interstitial carbon close to the interface of SiO<sub>2</sub> with the (11-20) face of 4H-SiC, 0.7 Å into the amorphous SiO2 from interface 2, bonded to 1 C + 1 O at charge +2, bonded to 1 O + 2 Si at charge -2, Fermi level at the VBM of 4H-SiC, against graphite
functional: DFT (r2SCAN)
remark: one site in one model; not checked against measurements
formation energy (charge +2): 0.16 eV

Hf(N(CH3)2)2Cp(NH) adsorbed on Hf/N-terminated HfN(100)
functional: rev-vdW-DF2
remark: this method missed its lab check
formation energy (against Hf(s), CH4(g), NH3(g) and H2(g)): 3.60 eV

CH<sub>3</sub>O adsorbed on the Rh(211) surface precovered with 2.8 × 10^14 CH<sub>2</sub>CHCH<sub>2</sub>/cm², A = 1.07 nm²
functional: rev-vdW-DF2
remark: this method missed its lab check on clean surfaces
formation energy (against CH4(g), H2O(g) and H2(g)): 0.73 eV
change in adsorption energy from the clean surface (positive if weaker): 0.33 eV

an O vacancy near the interface of orthorhombic HfO2(100) on amorphous SiO2, 0.6 Å into the amorphous SiO2 from interface 1, at a site bonded to 1 Hf + 1 Si, Fermi level at the VBM of orthorhombic HfO2, against O2 molecules
functional: hybrid DFT (HSE06)
remark: one site in one model; not checked against measurements
formation energy (charge +2): -1.83 eV
formation energy (charge +1): 2.30 eV
formation energy (charge 0): 5.07 eV
formation energy (charge -1): 10.70 eV

adsorbate cyclo[C(CH<sub>2</sub>CH<sub>3</sub>)(SiH)CHCHCHCH] on a CoSi<sub>2</sub>(110) slab with Co and Si both in the terminating layer
functional: r2SCAN+rVV10//rev-vdW-DF2
remark: the same calculation in rev-vdW-DF2 missed its lab check
formation energy (against CH4(g), SiH4(g) and H2(g)): 6.39 eV

atomic Si adsorbed on Ni-terminated δ-Ni2Si(100) (axes b < a < c) precovered with 15.3 Si per nm², 1.05 nm² cell
functional: rev-vdW-DF2
remark: this method missed its lab check on clean surfaces
formation energy (against SiH4(g) and H2(g)): 0.15 eV

F interstitial in 2:3:1 (In:Ga:Zn) amorphous In-Ga-Zn oxide, site where it relaxes to a fluoride ion in charge state -1, F coordinated to two Ga atoms at 1.99 and 1.99 Å, E<sub>F</sub> at the CBM, relative to ½F<sub>2</sub>
functional: HISS
remark: a learned potential made the glass; not checked against measurements; one site in one model; may include the glass's own relaxation
formation energy (charge -1): -3.72 eV

near-interfacial V_O in an amorphous Y<sub>2</sub>O<sub>3</sub>/SiO<sub>2</sub> bilayer, both layers amorphous, 5.6 Å from interface 1 in a-SiO<sub>2</sub>, coordinated by 2 Si, E<sub>F</sub> at the a-Y<sub>2</sub>O<sub>3</sub> VBM, chemical potential referenced to O<sub>2</sub> molecules
functional: hybrid DFT (HSE06)
remark: one site in one model; includes a wider rearrangement of the stack; an unsure charge correction; not checked against measurements
formation energy (charge +2): 1.76 eV

Al(CH3CH(CH2)CH3) adsorbed on Al/Cu-terminated η2-CuAl(001) (axes b < c < a)
functional: rev-vdW-DF2
remark: this method missed its lab check
formation energy (against Al(s), CH4(g) and H2(g)): 2.09 eV

CH<sub>2</sub>C on Al-terminated Ni<sub>2</sub>Al<sub>3</sub>(10-11)
functional: RPBE//rev-vdW-DF2
remark: the same calculation in rev-vdW-DF2 missed its lab check
formation energy (against CH4(g) and H2(g)): 2.23 eV

interstitial O in amorphous In2O3, at a site where it rests at charge 0 as a peroxide ion, with O bonded to In at 2.12 Å, In at 2.20 Å, and O bonded to In at 2.17 Å, In at 2.21 Å, Fermi level at the conduction band minimum, against ½O2
functional: hybrid DFT (HSE06)
remark: a learned potential made the glass; not checked against measurements, and a related check on crystals missed; a single hole may be bound too weakly; one site in one model; includes a lasting rearrangement of the glass
formation energy (charge -1): 0.73 eV

an N vacancy near the interface of pseudomorphic Al0.5Ga0.5N on GaN(0001), 3.5 Å into the Al0.5Ga0.5N from interface 1, the Ga face, (0001), of GaN against Al0.5Ga0.5N, at a site bonded to 2 Al + 2 Ga, Fermi level at the VBM of GaN, against N2 molecules
functional: hybrid DFT (HSE06)
remark: one site in one model; not checked against measurements
formation energy (charge +3): 0.47 eV
formation energy (charge +2): 1.20 eV
formation energy (charge +1): 1.74 eV
formation energy (charge 0): 5.05 eV
formation energy (charge -1): 8.64 eV

interstitial F in amorphous In-Ga-Zn oxide (In:Ga:Zn = 10:1:1), at a site where it rests at charge -1 as a fluoride ion, with F bonded to In at 2.04 Å, In at 2.08 Å, Fermi level at the conduction band minimum, against ½F2
functional: HISS
remark: a learned potential made the glass; not checked against measurements; one site in one model
formation energy (charge -1): -3.67 eV

N on O's site near the interface of amorphous Al2O3 on amorphous InGa3Zn2O8, 0.2 Å into the amorphous InGa3Zn2O8 from interface 1, at a site bonded to 1 Al + 1 Ga + 1 Zn, Fermi level at the VBM of amorphous InGa3Zn2O8, against N2 molecules and O2 molecules
functional: HISS
remark: one site in one model; not converged with the cell's size; not checked against measurements
formation energy (charge +1): 2.11 eV

an O vacancy near the interface of SiO2 on Si0.75Ge0.25(110) strained to Si, 2.6 Å into the amorphous SiO2 from interface 2, at a site bonded to 2 Si, Fermi level at the VBM of Si0.75Ge0.25, against O2 molecules
functional: hybrid DFT (HSE06)
remark: one site in one model; its rebonding leaves an atom further out short of a bond; not checked against measurements
formation energy (charge +2): 6.34 eV

adsorbed OH on RhAl(110) (mixed Al/Rh termination, AlCl precoverage 3.0 nm⁻²), A = 1.01 nm²
functional: optB88-vdW//rev-vdW-DF2
remark: the same calculation in rev-vdW-DF2 missed its lab check on clean surfaces; the search may have missed a lower arrangement of the layer
formation energy (against H2O(g) and H2(g)): -0.72 eV
change in adsorption energy from the clean surface (positive if weaker): 0.04 eV

HfCp2Cl adsorbed on Si-terminated HfSi(210) (axes b < c < a)
functional: optB88-vdW//rev-vdW-DF2
remark: the same calculation in rev-vdW-DF2 missed its lab check
formation energy (against Hf(s), CH4(g), HCl(g) and H2(g)): 6.42 eV

Ir(acac)(CO)* on the Ir(100) surface, acac: acetylacetonate
functional: optB88-vdW//rev-vdW-DF2
remark: the same calculation in rev-vdW-DF2 missed its lab check
formation energy (against Ir(s), CH4(g), H2O(g) and H2(g)): 4.83 eV

near-interface V_Al, Si<sub>3</sub>N<sub>4</sub> on the polar faces of Al<sub>0.25</sub>Ga<sub>0.75</sub>N, 3.9 Å into the Al0.25Ga0.75N from interface 2, the N face, (000-1), of Al0.25Ga0.75N against Si3N4, at a site bonded to 4 N, Fermi level at the VBM of Al0.25Ga0.75N, against fcc Al
functional: HISS
remark: one site in one model; a nearby site is lower; a lower state of another sort isn't counted; a hybrid's energy for a metal is a doubtful reference; not checked against measurements
formation energy (charge -2): 14.23 eV

nitrogen on the oxygen site near the Al<sub>2</sub>O<sub>3</sub>/GaN(0001) interface, 4.7 Å into the amorphous Al2O3 from interface 1, the Ga face, (0001), of GaN against Al2O3, at a site bonded to 3 Al, Fermi level at the VBM of GaN, against N2 molecules and O2 molecules
functional: hybrid DFT (HSE06)
remark: one site in one model; not checked against measurements
formation energy (charge +1): 5.14 eV
formation energy (charge 0): 5.31 eV
formation energy (charge -1): 6.35 eV

OH adsorbed on the Si-terminated Mo<sub>3</sub>Si(110) surface precovered with 17.7 Si atoms/nm², A = 1.35 nm²
functional: RPBE//rev-vdW-DF2
remark: the same calculation in rev-vdW-DF2 missed its lab check on clean surfaces; the search may have missed a lower arrangement of the layer
formation energy (against H2O(g) and H2(g)): -0.82 eV
change in adsorption energy from the clean surface (positive if weaker): -0.29 eV

CH<sub>3</sub>CHOH on Ru(0001) with 9.8 preadsorbed O atoms per nm², A = 1.02 nm²
functional: rev-vdW-DF2
remark: this method missed its lab check on clean surfaces
formation energy (against CH4(g), H2O(g) and H2(g)): 1.48 eV
change in adsorption energy from the clean surface (positive if weaker): 0.26 eV

Ni(CH<sub>3</sub>CH(CH<sub>2</sub>)NCHCHNCH(CH<sub>3</sub>)CH<sub>3</sub>) adspecies on the Al-terminated (100) surface of NiAl
functional: r2SCAN+rVV10//rev-vdW-DF2
remark: the same calculation in rev-vdW-DF2 missed its lab check
formation energy (against Ni(s), CH4(g), NH3(g) and H2(g)): 4.98 eV

single H trapped at an O vacancy in amorphous In–Sn–O with an In:Sn cation ratio of 9:1, mean over sites, E<sub>F</sub> = E<sub>CBM</sub>, vs. ½O<sub>2</sub> and ½H<sub>2</sub>
functional: hybrid DFT (HSE06)
remark: a learned potential made the glass; not checked against measurements; some of its traps are shallow in r2SCAN, and may ionise in a larger cell
formation energy (charge +1): 2.38 eV